Computed values

[r2SCAN] CoPt2 [I4/mmm], (110) surface, 7.6 Å film: ⟨d_NN⟩ = 2.591 Å, slab thickness between the outermost nuclei = 5.698 Å, minimum distance between any two atoms = 2.572 Å
[r2SCAN] Ag4CuAuV2Te8 [I-4m2]: 50th-percentile optical transition energy = 2.987 eV, energy of mixing ΔE_mix (reference states: Ag2CuVTe4 and Ag2AuVTe4, both in space group P-42m) = 1.325 meV per atom
[PBEsol] CaLaZnIn, slab model of the (110) surface, ~8 Å thick, outermost Ca replaced by Eu (remark: doubtful): DOS near E_F (about ±0.2 eV) = 0.872 states/eV per atom
[PBEsol] Sr3CaAu2P2 [Cm] (remark: doubtful: it relaxed to a cell whose proportions differ from the given one's by over 8%): electron band mass = 0.41 m₀